L12 LaPd₃(111), 9.8 Å film by r²SCAN => density of states within about 0.2 eV of the Fermi level 0.307 states/eV per atom
orthorhombic Cu₂GeSe₃ by GGA-PBEsol => density of states within about 0.2 eV of the Fermi level 0.177 states/eV per atom
tin arsenide Sn₄As₃ (No. 166), (101̄1) surface, 7.0 Å film by GGA-PBE (remark: doubtful) => density of states within about 0.2 eV of the Fermi level 0.317 states/eV per atom
Hf2CN (P4/mmm) by AM05 => density of states within about 0.2 eV of the Fermi level 0.216 states/eV per atom, mean Fermi velocity 9.061 10⁵ m/s
molybdenum nitride MoN (No. 194), (112̄0) surface, 5.7 Å film by GGA-PBE => density of states within about 0.2 eV of the Fermi level 0.566 states/eV per atom
W-Mo compound W₃Mo (No. 71) by GGA-PBE => density of states within about 0.2 eV of the Fermi level 0.484 states/eV per atom, mean Fermi velocity 7.542 10⁵ m/s
hafnium zirconium silicide HfZrSi₂ (No. 31), (100) surface, 7.5 Å film by GGA-PBEsol (remark: doubtful) => density of states within about 0.2 eV of the Fermi level 0.423 states/eV per atom
PbSnSb2 (P-6m2) by LDA => density of states within about 0.2 eV of the Fermi level 0.259 states/eV per atom, mean Fermi velocity 6.779 10⁵ m/s
VSnS₂Se₂ (No. 6) by PBE+D3(BJ) => density of states within about 0.2 eV of the Fermi level 0.472 states/eV per atom, spin polarisation near the Fermi level 49.27 %, largest spin moment on one atom 0.828 μB
Pd-Zn-Al compound PdZnAl₄ (No. 97) by GGA-PBE => density of states within about 0.2 eV of the Fermi level 0.365 states/eV per atom
yttrium boride YB₂, (112̄0)-cut slab, about 10 Å thick, with Hf for the outermost Y by r²SCAN => density of states within about 0.2 eV of the Fermi level 0.520 states/eV per atom
barium zirconium telluride BaZrTe₆ (No. 38) by PBE+D3(BJ) => density of states within about 0.2 eV of the Fermi level 0.389 states/eV per atom